Computed values

With PBE+D3(BJ), we obtain for a Mg_Cd center in Sn2CdAu (P-3m1) (1 out of 9) (remark: doubtful: it includes the strain energy of another functional's geometry) an energy of substitution of -0.55 eV. With LAK, we obtain for a two-dimensional crystal of Hf2S2SeTe a theoretical Eg of 0.39 eV. Calculations on the (111) surface of Ru3Sb (Pm-3m) (6.8 Å film) with DFT-r2SCAN yield a workfunction of 4.46 eV. Experiment gives SrTiO3 (Pm-3m) a band gap of 3.2 eV (298 K). With DFT-HSE06, we obtain for cubic SrTiO3 (Pm-3m) a theoretical Eg of 3.28 eV. With DFT-PBEsol, we obtain for a C_N center in Na3N (P6/mmm) (1 out of 8) a cell parameter a of 4.459 Å, a c of 4.750 Å, an average distance from the dopant site to its 8 nearest neighbors of 2.579 Å and a change in average atomic volume of 2.003 %. With DFT-PBE, we obtain for RhLaGe3 (I4mm) an average volume per atom of 20.2 Å³/atom. With DFT-PBEsol, we obtain for a GaLuO3(001) slab (C2/m) (film thickness 6.0 Å) a mean NN distance of 1.888 Å, a slab thickness between the outermost nuclei of 4.718 Å and a smallest interatomic separation of 1.778 Å. In experiments on SnO2 (P42/mnm), the ionisation energy is 7.9 eV. Calculations on a SnO2(0001) slab (P3121) (film thickness 8.3 Å) with DFT-PBEsol yield an IP of 7.38 eV. Calculations on a Ge2Si(100) slab (Pmn21) (H-passivated thin film, t = 8.0 Å) with DFT-PBE yield an electron affinity χ of 3.34 eV. With DFT-PBEsol, we obtain for alpha-CsHF2 an average volume per atom of 18.0 Å³/atom. As measured, Si0.8C0.2 (alloy, amorphous) has a band gap of 2.0 eV (film, plasma-deposited from SiH4 and C2H4). Calculations on the (100) surface of Si4C (I-4m2) (7.0 Å film) with DFT-r2SCAN yield a theoretical Eg of 0.00 eV. Calculations on a PdNbY(110) slab (I4mm) (film thickness 11.4 Å) with DFT-PBEsol yield a mean NN distance of 2.773 Å, a slab thickness between the outermost nuclei of 9.818 Å and a smallest interatomic separation of 2.545 Å. With DFT-PBE, we obtain for an Al2GaAs3(100) slab (I-4m2) (film thickness 4.1 Å) a mean NN distance of 2.423 Å, a slab thickness between the outermost nuclei of 2.922 Å and a smallest interatomic separation of 2.414 Å. With GFN1-xTB (tight binding), we obtain for B3P2N (Cmc21) a K0 of 214 GPa. In the lab, Al (fcc, Fm-3m) shows a mean surface energy of 1.1 J/m². Calculations on an Al(110) slab (film thickness 8.5 Å) with rSCAN (remark: doubtful: it includes the strain energy of another functional's geometry) yield a specific surface energy of 1.12 J/m². Calculations on a two-dimensional crystal of CdPbI4 (P2/m) (1L) with DFT-HSE06 yield a theoretical minimum direct band gap of 3.439 eV. With optB88-vdW, we obtain for a GaZr2(100) slab (I4/mcm) (film thickness 6.6 Å) a workfunction of 3.02 eV. Calculations on NaCoF4 (Cmmm) with DFT-HSE06 (remark: doubtful) yield a theoretical maximum gap around the Fermi energy of 4.108 eV. Calculations on Se substituting for Sb (next to 1 Ga and 3 In) in In2GaAsSb2 (P3m1) (1 in 12) with PET-MAD-S 1.6 (machine-learned potential) yield an energy of substitution of -0.67 eV. With HSE06@PBE, we obtain for K2RbAu3Sb2 (R3m) a theoretical Eg of 1.46 eV. With DFT-PBE, we obtain for a Sb_Sn center (next to 1 Ge and 3 Si) in ordered Sn0.5Ge0.125Si0.375 (Pm) (6.25% Sb-doped) a cell parameter a of 7.501 Å, a lattice constant b of 4.297 Å, a c of 7.508 Å, an average distance from the dopant site to its 4 nearest neighbors of 2.746 Å and a change in average atomic volume of 0.611 %. Calculations on a CoMnB4(110) slab (Pmm2) (film thickness 7.1 Å) with DFT-PBEsol yield a mean NN distance of 1.809 Å, a slab thickness between the outermost nuclei of 5.352 Å and a smallest interatomic separation of 1.681 Å. With DFT-PBE, we obtain for Al2TaSc (Pmn21) a theoretical Eg of 0.00 eV. With DFT (LDA), we obtain for α-WSi2 (biaxially strained by -3.6% in the (001) plane) an average DOS within approximately ±0.4 eV of the Fermi level of 0.158 states/eV per atom. Calculations on a CoRuSi2(110) slab (P4/mmm) (film thickness 6.1 Å) with RPBE yield a workfunction of 4.65 eV. Calculations on the (100) surface of HgSO4 (Pmn21) (9.8 Å film) with HSEsol yield an electron affinity χ of 5.66 eV. Calculations on Sn2Si5C5 (Cm) with DFT-r2SCAN yield a mass density of 3.319 g/cm³, a mean NN distance of 1.892 Å, a cell parameter a of 16.90 Å, a lattice constant b of 2.916 Å, a c of 10.33 Å and a conventional unit-cell parameter β of 120.6 degrees. Calculations on GaAl3N2P2 (P3m1) with r2SCAN+D3(BJ)-ATM yield an average volume per atom of 15.1 Å³/atom. Calculations on Ge3Si2C (Imm2) with PW91 yield a theoretical Eg of 0.00 eV. Calculations on an antifluorite Be2B(311) slab (film thickness 11.0 Å) with PBEsol+D3(BJ) (remark: doubtful: it includes the strain energy of another functional's geometry) yield a specific surface energy of 3.72 J/m². Calculations on the (11-20) surface of Pd2BiSb (P-6m2) (4.2 Å film) with PW91 (remark: doubtful: it includes the strain energy of another functional's geometry) yield a specific surface energy of 0.49 J/m². With r2SCAN+rVV10, we obtain for a Sc_Zr center (next to 3 C and 3 N) in Zr4CN3 (R-3m) (1 out of 16) an average DOS within approximately ±0.4 eV of the Fermi level of 0.253 states/eV per atom.